Simulation summary

crystal, space group, system, method, remark, result, lab value
(1 0 0) CuLuAs2 surface, "P4/nmm, tetragonal", 3.8 Å film, HSE03, -, ionization energy 4.62 eV, -
MoIr, P4/mmm, "(110) surface, 5.8 Å film", r2SCAN+SOC, -, surface energy 3.42 J/m², -
Sn3InCuAu, "P3m1, trigonal", "substitutional Ga impurity at the Sn site (site 4 of 6), 1 in 18", PBEsol, -, substitution energy -0.02 eV, -
BaIr2PdGa4, R-3m, "(11-20) surface, 4.3 Å film", PBEsol, -, work function 3.59 eV, -
chalcopyrite GaCuS2, "I-42d, tetragonal", "substitutional Sb impurity at the S site, 1 in 16", r2SCAN, doubtful, theoretical widest gap near the Fermi level 0.840 eV, undoped GaCuS2 (I-42d): band gap 2.33 eV
TaSn3S2Se6, P3m1, "neutral Se-on-Sn antisite (site 3 of 3), 48-atom cell", LDA, -, density of states within about 0.4 eV of the Fermi level 0.224 states/eV per atom, -
Cu2BaO2, "I4_1/amd, tetragonal", "substitutional Y impurity at the Ba site, 1 in 6", HSE06, -, substitution energy 0.08 eV, -
AlZn3Sr3, "P-1, triclinic", "neutral vacancy on the Sr sublattice (15-fold site), 28-atom cell", PBEsol, -, density of states within about 0.4 eV of the Fermi level 0.687 states/eV per atom, -
Au2Ag2SnBi, I4mm, "(100) surface, 8.3 Å film", SevenNet-0 (machine-learned potential), -, surface energy 0.49 J/m², -
RuTa2Si2, "C2/m, monoclinic", "substitutional W impurity at the Ta site (10-fold site), 1 in 12", r2SCAN, -, lattice constant a 9.813 Å; lattice constant b 3.819 Å; lattice constant c 9.045 Å; mean distance from the doped site to its 10 nearest neighbours 2.755 Å; change in volume per atom -0.512 %, -
Al2CoRh, "Fm-3m, cubic", "substitutional Fe impurity at the Co site, 1 in 8", PBEsol, -, density of states within about 0.4 eV of the Fermi level 0.359 states/eV per atom, -
SnCu2Br6, -, "neutral vacancy on the Br sublattice in a sheet, 36-atom cell, from the pure elements", HSE06, doubtful: it includes the strain energy of another functional's geometry, formation energy 1.51 eV, -